Calculated properties

With r²SCAN+rVV10, we obtain for Sr2Au3Sn (Pmm2, orthorhombic) an atomic volume of 25.7 Å^3/atom.
Calculations on the (101) surface of weberite-type La3TaO7 (Cmcm) with r2SCAN meta-GGA (remark: may be polar) yield a specific surface energy of 1.14 J m-2.